1. V3CuAg [Cmcm]: r2SCAN+SOC volume 13.7 Å³/atom
2. potassium silver zirconium fluoride KAgZrF6 [P312], at 10 GPa: HSE12+SOC volume 14.6 Å³/atom